HSE06+rVV10 on r2SCAN+rVV10 geometries run on free-standing monolayer 1H-MoS2 with one Nb_Mo substitutional defect and one adsorbed Cu atom, where it lands, in a periodic sheet of 81 atoms finished: highest occupied molecular orbital (HOMO) energy with respect to the vacuum on the atom's side of the sheet = -6.14 eV, lowest unoccupied eigenvalue aligned to the electrostatic vacuum potential on the atom's side = -3.99 eV
r2SCAN+rVV10 run on single V atom on freestanding pristine monolayer GaSe, where it lands, in a periodic sheet of 64 atoms finished: highest occupied molecular orbital (HOMO) energy with respect to the vacuum on the atom's side of the sheet = -3.86 eV, lowest unoccupied eigenvalue aligned to the electrostatic vacuum potential on the atom's side = -3.41 eV
r2SCAN+rVV10 run on one Bi atom on free-standing pristine monolayer 1H-MoSe2, where it lands, in a periodic sheet of 81 atoms finished: highest occupied molecular orbital (HOMO) energy with respect to the vacuum on the atom's side of the sheet = -5.15 eV, lowest unoccupied eigenvalue aligned to the electrostatic vacuum potential on the atom's side = -3.96 eV
r2SCAN+rVV10 run on one indium atom on free-standing monolayer 1H-MoS2 with oxygen in place of one sulfur of the upper face, where it lands from above, in a periodic sheet of 81 atoms (remark: the spin state depends on the k-mesh) finished: highest occupied molecular orbital (HOMO) energy with respect to the vacuum on the atom's side of the sheet = -4.20 eV, lowest unoccupied eigenvalue aligned to the electrostatic vacuum potential on the atom's side = -4.12 eV